Computed values

Compound  Space group  System  Theory  Wavenumber of the lowest-lying optical phonon at the Brillouin zone centre (negative if imaginary) [cm-1]
BaSe2S  P-421m  -2% uniaxial strain along [100]  HISS  64.86